We ran r2SCAN+rVV10 on the reaction NH2N(CH3)2(g) → NH2* + N(CH3)2* (dissociative adsorption; NH2 goes to the N rest atom and N(CH3)2 to the Ga adatom) at an adatom and the nearest rest atom (bare Ga and bare N) on GaN (0001̄) surface, 2×2, Ga adatoms, otherwise adsorbate-free (1.05 nm² cell) and found that its product-state bond length of the newly formed N–N bond is 1.48 Å and its bond distance of the new N-Ga bond in the product state is 1.83 Å.